RhNbO4 (Imma) was studied in PBEsol, quasi-harmonic to first order, where its PBEsol coefficient of linear thermal expansion (CLTE) at room temperature, averaged over the three axes equals 2.9 ×10⁻⁶ K⁻¹, its mean linear CTE (300–1000 K, PBEsol) equals 4.3 ×10⁻⁶ K⁻¹ and its PBEsol Grüneisen parameter γ at room temperature equals 0.61.
ScY2C4S (Imm2) was studied in PBEsol, quasi-harmonic to first order, where its PBEsol coefficient of linear thermal expansion (CLTE) at room temperature, averaged over the three axes equals 10.3 ×10⁻⁶ K⁻¹, its mean linear CTE (300–1000 K, PBEsol) equals 11.6 ×10⁻⁶ K⁻¹ and its PBEsol Grüneisen parameter γ at room temperature equals 1.60.
Within PBEsol, quasi-harmonic to first order, Ti3In2TeO12 (C2) is found to have a PBEsol coefficient of linear thermal expansion (CLTE) at room temperature, averaged over the three axes of 6.5 ×10⁻⁶ K⁻¹, a mean linear CTE (300–1000 K, PBEsol) of 7.9 ×10⁻⁶ K⁻¹ and a PBEsol Grüneisen parameter γ at room temperature of 1.12.
Within PBEsol, quasi-harmonic to first order, Hf5Sc2O13 (P1) is found to have a PBEsol coefficient of linear thermal expansion (CLTE) at room temperature, averaged over the three axes of 9.0 ×10⁻⁶ K⁻¹, a mean linear CTE (300–1000 K, PBEsol) of 10.3 ×10⁻⁶ K⁻¹ and a PBEsol Grüneisen parameter γ at room temperature of 1.94.
Within PBEsol, quasi-harmonic to first order, BaAg2GeS4 (I-42m) is found to have a PBEsol coefficient of linear thermal expansion (CLTE) at room temperature, averaged over the three axes of 11.4 ×10⁻⁶ K⁻¹, a mean linear CTE (300–1000 K, PBEsol) of 12.0 ×10⁻⁶ K⁻¹ and a PBEsol Grüneisen parameter γ at room temperature of 0.98.
Within PBEsol, quasi-harmonic to first order, Sr2Li11N5 (Cmmm) is found to have a PBEsol coefficient of linear thermal expansion (CLTE) at room temperature, averaged over the three axes of 12.7 ×10⁻⁶ K⁻¹, a mean linear CTE (300–1000 K, PBEsol) of 16.1 ×10⁻⁶ K⁻¹, a PBEsol Grüneisen parameter γ at room temperature of 0.84 and a PBEsol thermal pressure coefficient at room temperature of 2.02 MPa/K.
Within PBEsol, quasi-harmonic to first order, CsPbBr2Cl (Pnma) is found to have a PBEsol coefficient of linear thermal expansion (CLTE) at room temperature, averaged over the three axes of 31.7 ×10⁻⁶ K⁻¹ and a PBEsol Grüneisen parameter γ at room temperature of 1.79.
Within PBEsol, quasi-harmonic to first order, Pt5PdUTh (P4/mmm) is found to have a PBEsol coefficient of linear thermal expansion (CLTE) at room temperature, averaged over the three axes of 9.5 ×10⁻⁶ K⁻¹, a mean linear CTE (300–1000 K, PBEsol) of 9.7 ×10⁻⁶ K⁻¹, a PBEsol Grüneisen parameter γ at room temperature of 2.41 and a PBEsol thermal pressure coefficient at room temperature of 5.66 MPa/K.